Crystal  System  Theory  Remark  Defect-induced increase in the s-electron population of the atom's sphere
a-In-Ga-O (cation ratio In:Ga = 1:5)  In atom (with a share of the trapped electrons; neighbours O at 2.18, 2.18, 2.45 and 2.53 Å; nearest metal Ga at 2.67 Å; 3.57 Å from the defect) at interstitial H (charge -1; as a hydroxyl; nearest metals Ga at 2.5 Å, Ga at 2.5 Å, Ga at 2.7 Å, Ga at 3.0 Å and Ga at 3.1 Å)  DFT (r2SCAN)  a learned potential made the glass; metals trap two of the electrons, and in HSE06 such forms are almost never as stable as charge +1; includes a lasting rearrangement of the glass  0.24
amorphous Ga2O3  Ga atom (with a share of the trapped electrons; neighbours O at 1.86, 1.87 and 1.93 Å; nearest metal Ga at 2.39 Å; 2.81 Å from the defect) at interstitial H (charge -1; as a hydroxyl; nearest metals Ga at 2.5 Å, Ga at 2.5 Å, Ga at 2.8 Å, Ga at 3.0 Å and Ga at 3.0 Å)  DFT (r2SCAN)  a learned potential made the glass; metals trap two of the electrons, and in HSE06 such forms are almost never as stable as charge +1; includes a lasting rearrangement of the glass  0.12